Computed values

| Crystal | Symmetry | Case | Method | Result |
|---|---|---|---|---|
| titanium monosilicide (TiSi) | Cmmm | relaxed from Cmmm | GGA-PBEsol | density of electronic states g(E) within roughly 0.2 eV on either side of the Fermi level 0.566 states/eV per atom |
| WSeTe | - | freestanding sheet, biaxial in-plane strain ε = -1.2% | HSE06@PBE | E_vac − E_CBM 3.13 eV |
| Sr4CuCoN4 | C2/m | (001)-plane biaxial strain: +0.5% | PET-MAD-S 1.6 (machine-learned potential) | strain energy 0.372 meV atom⁻¹; ⟨σ_∥⟩ (tension positive) 0.652 GPa |
| W2Se3S | - | sheet, +1% biaxial strain in its plane | SevenNet-0 (machine-learned potential) | strain energy 2.651 meV atom⁻¹; mean in-plane stress (σ_xx + σ_yy)/2 (negative in compression) 1.334 N/m |